DFT results

* isolated slab with 3 metal-atom layers built from bulk ferroelectric Pca21 HfO₂ in the (001) orientation, spontaneous polarization along c, positive termination takes up 1 OH⁻ and negative termination 1 H⁺, both per 26 Å²: one-shot HSE06 on r2SCAN+rVV10 orbitals and geometries (remark: not checked against measurements; sensitive to the arrangement of H; the k-mesh can miss a band edge) bulk-referenced electron affinity (positive polarization face) 1.47 eV, electron affinity from the bulk CBM at the negative polar surface 1.71 eV
* a free-standing (010) film of 6 cation layers cut from antipolar orthorhombic (Pbca) Hf0.5Zr0.5O2, indexed on a 10.0 × 5.2 × 5.1 Å cell, Hf and Zr in alternate planes, bare: r2SCAN+rVV10 (remark: not checked against measurements; the k-mesh can miss a band edge) bulk-referenced EA on the higher-vacuum-level side of the slab 4.63 eV, E_vac − E_CBM(bulk) at the face with the lower vacuum level 3.73 eV
* a free-standing (111) film of 3 cation layers cut from polar orthorhombic (Pca21) ZrO2, polar axis c, with 1 × (F⁻ added on the positive face and O replaced by F on the negative face) per 46 Å² cell: HSE06 on r2SCAN+rVV10 geometries (remark: not checked against measurements; the k-mesh can miss a band edge) bulk-referenced electron affinity (positive polarization face) 2.83 eV, electron affinity from the bulk CBM at the negative polar surface 2.46 eV